First-principles data

Formula & Symmetry & Theory & Remark & Result \\
\hline
RhCoSrGe$_{2}$ & #119 & DFT (r2SCAN) & - & plasma frequency 3.24 eV; root-mean-square Fermi velocity 5.14 ×10⁵ m/s; electrical resistivity times electron MFP 25.4 ×10⁻¹⁶ Ω m²; plasma frequency along the direction where it is lowest 2.83 eV; max. plasma freq. 3.92 eV; figure of merit ρλ along the optimal transport axis 20.1 ×10⁻¹⁶ Ω m² \\
Zn$_{5}$AgNi$_{4}$ & #123 & DFT (r2SCAN) & - & average Bader volume of Ni 12.1 Å^3; average Bader volume of Ag 16.9 Å^3; average Bader volume of Zn 11.6 Å^3 \\
Pb$_{2}$CuAs$_{2}$O$_{8}$ & #12 & r²SCAN+U & - & d$_{NN}$(As–O) 1.68 angstrom; d$_{NN}$(Cu–O) 1.93 angstrom; d$_{NN}$(Pb–O) 2.40 angstrom \\
In$_{3}$PdCa$_{2}$ & #25 & DFT (r2SCAN) & - & enthalpy of formation -0.61 eV/atom \\
Ga$_{4}$FeLa & #51 & DFT (r2SCAN) & - & enthalpy of formation -0.39 eV/atom \\
Ag$_{5}$La$_{4}$Ba & #123 & DFT (r2SCAN) & - & real part of the relative permittivity at 633 nm -1.3; ε$_{2}$ at 633 nm 11 \\
C$_{12}$H$_{6}$KN$_{4}$O$_{2}$S & #11 & r²SCAN+rVV10 shifted to the HSE06 gap & - & real part of the refractive index for E ∥ b at 589 nm 1.63; refractive index at 589 nm for light polarized at 42° to a 2.31; refractive index at 589 nm at 23° to the c axis 2.42 \\
Dy(HCO2)3 & R3m & DFT (r2SCAN) & 4f levels left out & hull distance 129 meV per atom; theoretical density 4.05 g/cm³ \\
RuMnSr$_{4}$O$_{8}$ & #123 & r²SCAN+U & - & elastic constant C$_{11}$ 260 GPa; elastic constant C$_{12}$ 73.5 GPa; elastic constant C$_{13}$ 78.6 GPa; elastic constant C$_{33}$ 248 GPa; elastic constant C$_{44}$ 67.4 GPa; elastic constant C$_{66}$ 75.0 GPa \\
Rb2K2IrO4 & C2/m & DFT (r2SCAN) & - & electron effective mass in a direction tilted 6 degrees from the perpendicular to the ab plane 4.0 mₑ; effective electron mass at 6° to the a direction 22 mₑ; electron effective mass along b 37 mₑ \\
Ni$_{2}$CuAsO$_{6}$ & #1 & r²SCAN+U & - & ⟨q$_{Bader}$⟩(Cu) 1.28 e; ⟨q$_{Bader}$⟩(Ni) 1.41 e; ⟨q$_{Bader}$⟩(As) 2.82 e; ⟨q$_{Bader}$⟩(O) -1.15 e \\
Cu$_{6}$Pt$_{5}$Pd & #10 & DFT (r2SCAN) & - & density of states at the Fermi energy including spin-orbit interaction 0.72 per eV per atom \\
Bi$_{2}$RhCa & #129 & r²SCAN+rVV10 & - & total magnetic moment per atom 0.09 Bohr magnetons per atom \\
Ti6VO12 & P-1 & r²SCAN+U & - & bulk modulus K 205 GPa \\
ZnCaSr & #123 & DFT (r2SCAN) & - & mean imaginary dielectric constant ε₂ due to interband transitions at wavelengths of 800 to 2500 nm 24 \\
Rb2SiBrCl5 & I4mm & r²SCAN+rVV10 & - & volume 26.5 Å³ per atom \\
AgPtZr$_{4}$ & #123 & DFT (r2SCAN) & - & modulus of rigidity (G) 50.5 GPa; modulus of elasticity in tension 134 GPa; Poisson ratio 0.32; theoretical density 8.93 g/cm³; bulk modulus of elasticity 124 GPa; universal anisotropy index A^U 0.80 \\
CuBaSi$_{2}$O$_{6}$ & #139 & hybrid DFT (HSE06) & - & calculated lowest direct bandgap 4.34 eV \\
Zn$_{10}$Rh$_{2}$Y & #69 & DFT (r2SCAN) & - & volume-normalised absorption cross-section of a small spherical particle in water over 400–700 nm 18 μm²/μm³; volume-normalised absorption cross-section of a small spherical particle in water over 700–1350 nm 3.7 μm²/μm³ \\
BiCa$_{3}$P & #167 & r²SCAN+rVV10 & - & calculated min. direct gap (incl. SOC) 0.86 eV \\
AlNi$_{4}$Fe$_{3}$ & #139 & DFT (r2SCAN) & - & modulus of rigidity (G) 84.6 GPa; modulus of elasticity in tension 220 GPa; Poisson ratio 0.30; theoretical density 7.82 g/cm³; bulk modulus of elasticity 185 GPa; universal anisotropy index A^U 1.0 \\
ilmenite-type ZnTiO3 & R-3 & DFT (r2SCAN) & - & occupation n_3d per Zn atom 9.9; centre of gravity of the occupied Zn 3d states with respect to the top of the valence band -4.16 eV; occupation n_3d per Ti atom 2.0; centre of gravity of the occupied Ti 3d states with respect to the top of the valence band -3.00 eV; occupation n_2p per O atom 5.0; centre of gravity of the occupied O 2p states with respect to the top of the valence band -2.43 eV \\
Nb$_{6}$GeSb & #200 & DFT (r2SCAN) & - & real part of the relative permittivity at 633 nm 3.0; ε$_{2}$ at 633 nm 27 \\
CuPtFe$_{2}$ & #139 & DFT (r2SCAN) & - & plasma frequency 6.51 eV; root-mean-square Fermi velocity 6.01 ×10⁵ m/s; electrical resistivity times electron MFP 8.62 ×10⁻¹⁶ Ω m²; plasma frequency along the direction where it is lowest 6.44 eV; max. plasma freq. 6.64 eV; figure of merit ρλ along the optimal transport axis 8.45 ×10⁻¹⁶ Ω m² \\
Ti2SiN & P63/mmc & DFT (r2SCAN) & - & 3d-projected local density of states at the Fermi level per eV per titanium atom 0.53; 3p-projected local density of states at the Fermi level per eV per silicon atom 0.12; 2p-projected local density of states at the Fermi level per eV per nitrogen atom 0.049 \\
SOBr$_{2}$ & #29 & r²SCAN+rVV10 & - & ⟨q$_{Bader}$⟩(S) 1.52 e; ⟨q$_{Bader}$⟩(Br) -0.14 e; ⟨q$_{Bader}$⟩(O) -1.23 e \\
Ag$_{4}$HfSc & #123 & DFT (r2SCAN) & - & enthalpy of formation -0.15 eV/atom \\
PtCuLa$_{2}$O$_{6}$ & #14 & DFT (r2SCAN) & - & cohesive energy per atom with spin-orbit coupling (SOC) 5.65 eV/atom \\
Ba4RhAg & C2/c & DFT (r2SCAN) & - & density of electronic states at ε$_{F}$ 0.30 per eV per atom \\
AuBaO$_{2}$ & #194 & DFT (r2SCAN) & - & density of electronic states at ε$_{F}$ 0.97 per eV per atom \\
BaGeSe$_{2}$ & #26 & r²SCAN+rVV10 & - & calculated E$_{g}$ 1.05 eV \\
PtNi$_{4}$ & #87 & DFT (r2SCAN) & - & modulus of rigidity (G) 94.5 GPa; modulus of elasticity in tension 248 GPa; Poisson ratio 0.31; theoretical density 12.3 g/cm³; bulk modulus of elasticity 224 GPa; universal anisotropy index A^U 0.68 \\